First-principles data

Ni₃Zn₂Sn₂ [#160] was studied in r²SCAN, where its unscreened plasma energy of free electrons equals 5.92 eV, its least unscreened plasma energy over polarisations equals 5.23 eV, its lowest plasmon equals 14.47 eV, its plasmonic quality −ε1/ε2 at 633 nm equals 0.15, its sunlight absorbed by an opaque piece equals 39 % and its daylight through a 10 nm film equals 37 %. Cs₄AsF [#15] was studied in r2SCAN+rVV10, where its formation energy equals -1.21 eV per atom. Within r2SCAN+rVV10, SrAgPaS4 [Imma] is found to have a formation energy of -1.61 eV per atom. Rh₂Cu [#164] was studied in r²SCAN, where its reflectance (450 nm) equals 69 %, its reflectance (550 nm) equals 74 %, its reflectance (633 nm) equals 77 % and its reflectance (650 nm) equals 77 %. ErCo₂Ge₂ [#139] was studied in r²SCAN, where its mean Bader basin volume (Er) equals 15.4 Å³, its mean Bader basin volume (Co) equals 13.5 Å³ and its mean Bader basin volume (Ge) equals 17.5 Å³. Cs6SI4 [R-3c] was studied in r2SCAN+rVV10, where its mean Bader basin volume (Cs) equals 41.6 Å³, its mean Bader basin volume (S) equals 39.0 Å³ and its mean Bader basin volume (I) equals 62.2 Å³. Within r²SCAN, Sc₃ZrRh₄ [#166] is found to have a permittivity at 633 nm (ε1) of -3.5 and a permittivity at 633 nm (ε2) of 12. Within r2SCAN+rVV10, Ca₂GaBiAs [#11] is found to have a permittivity at 633 nm (ε1) of 7.9 and a permittivity at 633 nm (ε2) of 12. Mg6Bi2AsN [Fm-3m] was studied in r²SCAN, where its bulk over shear modulus equals 1.68, its longitudinal sound speed equals 4.61 km/s, its transverse sound speed equals 2.66 km/s, its mean sound speed equals 2.95 km/s, its Debye temperature equals 320 K and its minimum lattice thermal conductivity equals 0.74 W/(m K). Bi4V2O11 [P-1] was studied in r2SCAN shifted to the HSE06 gap, where its onset of direct absorption at 1 per μm equals 3.35 eV, its computed onset above band gap equals 0.05 eV, its onset of direct absorption at 10 per μm equals 3.79 eV, its direct absorption at 589 nm equals 0.00 per μm and its efficiency of an ideal solar cell 0.5 μm thick by direct absorption equals 1.9 %. Hf₇Bi [#139] was studied in r²SCAN, where its absorption of a small sphere in water (400 to 700 nm) equals 14 μm²/μm³ and its absorption of a small sphere in water (700 to 1350 nm) equals 4.9 μm²/μm³. Within r²SCAN, BaScMg₄ [#216] is found to have a volume of 28.0 Å³ per atom. Tl6IBr5 [C2/m] was studied in r2SCAN+rVV10, where its band centre from the valence band top (filled shells, Br 4p) equals -2.10 eV. Na₅NbO₅ [#15] was studied in r²SCAN, where its electron density of states mass equals 0.57 m_e, its effective density of conduction states at 300 K equals 1.1e+19 per cm³, its distance to the next conduction band equals 0.75 eV, its hole mass equals 11 m_e, its hole density of states mass equals 11 m_e and its effective density of valence states at 300 K equals 8.9e+20 per cm³. SmBi₃S₆ [#11] was studied in HSE06 (remark: 4f levels left out), where its computed band gap equals 1.87 eV. Hf₃PdCu₂Al₃ [#189] was studied in r²SCAN, where its elastic constant (C11) equals 240 GPa, its elastic constant (C12) equals 88.8 GPa, its elastic constant (C13) equals 112 GPa, its elastic constant (C33) equals 219 GPa and its elastic constant (C44) equals 108 GPa. Within r²SCAN, Sc₂Pd₉Zn [#123] is found to have an elastic constant (C11) of 199 GPa, an elastic constant (C12) of 143 GPa, an elastic constant (C13) of 143 GPa, an elastic constant (C33) of 199 GPa, an elastic constant (C44) of 83.3 GPa and an elastic constant (C66) of 77.8 GPa. C₃H₉Br₃P₂ [#14] was studied in r2SCAN+rVV10 shifted to the HSE06 gap, where its onset of direct absorption at 1 per μm equals 3.49 eV, its computed onset above band gap equals 0.03 eV, its onset of direct absorption at 10 per μm equals 3.64 eV, its direct absorption at 589 nm equals 0.00 per μm and its efficiency of an ideal solar cell 0.5 μm thick by direct absorption equals 1.3 %. Nb₄AgGaC₂ [#187] was studied in r²SCAN, where its electrons per atom (filled shells, Nb 4d) equals 4.1, its band centre from the Fermi level (filled shells, Nb 4d) equals -3.13 eV, its electrons per atom (filled shells, Ag 4d) equals 9.7, its band centre from the Fermi level (filled shells, Ag 4d) equals -4.88 eV, its electrons per atom (filled shells, Ga 4s) equals 1.1 and its band centre from the Fermi level (filled shells, Ga 4s) equals -6.49 eV. LiVOsGe [F-43m] was studied in r²SCAN, where its volume equals 13.1 Å³ per atom. Within r²SCAN, Ca2Ir2Sn3 [C2/m] is found to have an interband ε2 (3 eV) of 14 and an interband ε2 (5 eV) of 8.0. Within r²SCAN, CoAu2Zn5 [I4/mmm] is found to have a states at Fermi level with spin-orbit coupling of 0.23 per eV per atom. AuGa2Te4 [P-42m] was studied in r2SCAN+rVV10, where its plasma frequency equals 2.69 eV, its rms Fermi velocity equals 4.27 ×10⁵ m/s, its resistivity times mean free path equals 30.6 ×10⁻¹⁶ Ω m², its lowest plasma frequency equals 1.55 eV, its highest plasma frequency equals 3.11 eV and its resistivity times mean free path along best axis equals 24.2 ×10⁻¹⁶ Ω m². NaAg2Br3 [I4/mmm] was studied in r2SCAN+rVV10, where its electron effective mass equals 0.26 electron masses. Y2BrCl2 [C2/m] was studied in HSE06, where its computed band gap equals 1.20 eV. Within r²SCAN, Mg₃Pd₂Al₉ [#71] is found to have a plasma frequency of 5.23 eV, a rms Fermi velocity of 8.09 ×10⁵ m/s, a resistivity times mean free path of 15.2 ×10⁻¹⁶ Ω m², a lowest plasma frequency of 4.60 eV, a highest plasma frequency of 5.56 eV and a resistivity times mean free path along best axis of 13.8 ×10⁻¹⁶ Ω m². Ra₂PrNbO₆ [#12] was studied in r²SCAN, where its formation energy equals -3.21 eV per atom. Y₃Al [#221] was studied in r²SCAN, where its formation energy equals -0.19 eV per atom. Within HSE06, KCuThSeS₂ [#63] is found to have a computed least direct gap of 2.78 eV, a computed band gap with spin-orbit coupling of 2.74 eV and a computed least direct gap with spin-orbit coupling of 2.77 eV. Within r2SCAN+rVV10, Ac3SbS6 [Cmc21] is found to have an energy above hull of 40 meV/atom, a cohesive energy of 5.23 eV/atom, a density of 5.60 g/cm³ and a formation energy with spin-orbit coupling of -1.950 eV/atom. Within r²SCAN, GaPOSe₃ [#1] is found to have a bulk modulus of 24 GPa. La₂YFe₉ [#166] was studied in r²SCAN, where its mean Bader charge (La) equals 0.94 e, its mean Bader charge (Y) equals 1.66 e and its mean Bader charge (Fe) equals -0.39 e.